C6H8N10O10 (#2), 3 GPa
functional: DFT (LDA)
computed VBM–CBM gap: 2.29 eV

Sn4S3Te (#65), 2 GPa
functional: DFT (r2SCAN)
computed VBM–CBM gap: 0.00 eV

Cu2ZnTiS4 (#82)
functional: AM05
computed VBM–CBM gap: 0.71 eV

Ti5CrMn6 (#71), uniaxial strain ∥ [010]: +1.5%
functional: DFT (r2SCAN)
computed VBM–CBM gap: 0.00 eV